Calculated properties

According to r²SCAN, N diffusion along the coincidence interface of Mo(110) with Ti-terminated TiN(111) (coincidence-site match of 14:13 surface cells, θ = 0.8°, TiN strain 0.2%, -2.7%) (remark: this method missed its lab check; an idealized interface) has an activation energy including any defect formation (along [-111]) of 2.24 eV, an activation energy including any defect formation (along [1-12]) of 2.24 eV, an activation energy in the easiest direction minus the bulk's of 1.45 eV and an activation energy in the easiest direction minus the bulk's, plus the segregation energy of -1.41 eV. According to PBEsol on rescaled r2SCAN geometries, a free-standing 3.02 nm thick (0001) film of MoP (space group P-6m2) (19 atomic layers, both faces Mo-terminated, with 5.5 N atoms/nm² adsorbed in an ordered layer on the top face, 300 K, current along [11-20]) (remark: not checked against measurements) has a ballistic conductance per width of 20.4 G₀/nm, a ballistic conductance per cross-sectional area of 0.526 ×10¹⁵ S/m², a ratio to the bulk's ballistic conductance per area of 0.838, a ratio to the bulk's conductivity (at the same constant relaxation time) of 0.548 and a ratio to the clean film's ballistic conductance (along the same crystal direction) of 0.847. At the HSE level, Bi_As in ordered AlSb0.125As0.875 (space group F-43m, #216) (atomically ordered alloy, substitution at the 4b Wyckoff site, 4 neighbouring Al atoms, average site–Al distance 2.48 Å) shows a distance from the Bi atom to its nearest neighbour, Al (charge 0) of 2.65 Å and a displacement of the Bi atom from the lattice site (charge 0) of 0.00 Å. At the PBEsol + defect scattering theory level, interstitial N next to a vacancy of Al in Al3Ti (space group I4/mmm) (vacancy on the 4d Al site, D022 structure) (remark: not checked against measurements) shows a residual resistivity in the dilute limit (averaged over directions) of 24.5 μΩ cm per at.%. At the RPBE at r2SCAN's lattice level, N_P-H_i in cubic GaP (charge -1, C2v symmetry, local vibrational mode: the 3rd highest of 6, a bend or wag of H across its bonds to Ga and Ga) (remark: the cell may be too small) shows a harmonic wavenumber (64-site cell, one k-point) of 770 cm-1. At the binary-encounter-Bethe (BEB) theory on G0W0 levels//ωB97X-D3(BJ) level, gaseous InHCl2 (name: dichlorohydridoindium) (remark: this method missed its lab check) shows a peak total electron-impact ionization cross section of 11.3 Å². At the RPBE//rev-vdW-DF2 level, the Mo(N(CH3)2)4* → Mo(N(CH3)2)3* + N(CH3)2* step on Si-covered Mo(110) (11.4 Si atoms per nm²) (simulation cell of 1.75 nm² in the surface plane) (remark: the surface itself rearranges; DFT didn't follow the whole path; it binds differently on the clean surface) shows an energy of the transition state less that on the clean surface, both relative to the gas of 1.54 eV. At the r2SCAN with semicore states level, an O atom (bonded to 2 In and 1 Zn at 1.94 to 2.22 Å) in amorphous In-Ga-Zn oxide (In:Ga:Zn = 5:1:6) (defect-free, quenched sample 7) (remark: such values missed their lab check; a learned potential made the glass; the sign means little, as η is near 1) shows a quadrupole coupling C_Q of ¹⁷O of 2.52 MHz. At the ωB97X-D3(BJ) level, the ligand redistribution SiBr3CH3(g) + Al(CH3)3(g) → SiBr2(CH3)2(g) + Al(CH3)2Br(g) shows a Si-Br distance (reacting bond in the first reactant) of 2.20 Å, a Si-Br Mayer bond order (reacting bond in the first reactant) of 1.21, a Hirshfeld charge on the Si in the first reactant of 0.30 e, a Al-C distance (reacting bond in the second reactant) of 1.96 Å, a Al-C Mayer bond order (reacting bond in the second reactant) of 1.05 and a Hirshfeld charge on the Al in the second reactant of 0.59 e. According to r2SCAN+rVV10, the band of the C-H stretch of CH bonded to two C and Ru (4 modes per cell) at the reacting site before the step O-Ru(EtCp)* + N2H4 → O-Ru(NHNH2)* + EtCpH (earlier: Ru(EtCp)(dmpd) binds at O-H and loses dmpd as Hdmpd; dmpd = 2,4-dimethylpentadienyl) on α-cristobalite SiO2(101) with a single-silanol density of 4.9 nm⁻² (lateral cell size 1.6 nm²) (remark: not checked against measurements) has an infrared intensity (per cell, field normal to the surface) of 3.0 km/mol. According to LAK on r2SCAN geometries, an O atom (bonded to 4 Zn at 1.95 to 2.12 Å) in amorphous InGaZnO_x (In/Ga/Zn molar ratio 1/3/6) (quenched sample no. 7, free of defects) (remark: such values missed their lab check; a learned potential made the glass) has a quadrupole coupling C_Q of ¹⁷O of 4.16 MHz. At the HSE level, Cr_Hf in ordered Hf0.5Zr0.5O2 (space group Pc, #7) (polar orthorhombic phase, Hf and Zr in alternate (001) planes, charge -1, spin 3/2, about C1 symmetry, nucleus: Hf with 7 O at 2.04 to 2.26 Å, 3.43 Å from the atom with the most spin) (remark: hardly checked against measurements for such a metal; the isotropic part lacks core polarization) shows an isotropic ¹⁷⁷Hf hyperfine coupling a of 1.87 MHz and an axial ¹⁷⁷Hf hyperfine coupling b (A∥ = a + 2b) of 0.17 MHz. At the r2SCAN+rVV10 level, the ligand transfer F* + AlCl2(CH3) → Cl* + AlFCl(CH3), which hands Cl to a top Zn atom (originally bonded to 5 F) on ZnF2 (110) surface (lateral cell area of 1.65 nm²) (remark: this method missed its lab check on barriers; no saddle was found) shows an activation barrier (from the adsorbed state) of 2.28 eV. At the harmonic transition-state theory on r2SCAN+rVV10//rev-vdW-DF2 level, the reaction SiH3Cl* → SiH2Cl* + H* on Co/Si-terminated CoSi(100) precovered with 8.5 Cl per nm² (1.17 nm² cell) (remark: the same calculation in rev-vdW-DF2 missed its lab check on clean surfaces' barriers; the surface itself rearranges; the layer rearranges into a higher form than its reference, and a lower one may exist; the slab's lower magnetic state isn't used) shows a log10 of the backward rate constant in s⁻¹ (300 °C, per site at unit coverages) of 9.0. At the level of a mean-field microkinetic model on r2SCAN+rVV10//rev-vdW-DF2 (worse than guessing on published processes), thermal Co ALD on Co(0001) with Co(iPr-amd)2 as the precursor and NH3 as the co-reactant (doses: 10 Pa for 2 s then 100 Pa for 10 s, with 5 s purges, iPr-amd: N,N'-diisopropylacetamidinate) (remark: this model missed its lab check; the precursor already loosens a ligand as it lands; the model has no sink for the precursor's carbon, so any that stays limits growth; the precursor may be bound too weakly, as this method favours another spin; saturation is unsure, as dense layers rebuild the surface; self-limited growth) shows a net Co growth per cycle (400 °C) of 0.78 atoms/nm². At the binary-encounter-Bethe (BEB) theory on Hartree-Fock orbitals with an ωB97M-V threshold level, gaseous SnMe3(OMe) (name: methoxotrimethyltin) (remark: this method missed its lab check) shows a peak total electron-impact ionization cross section of 16.9 Å².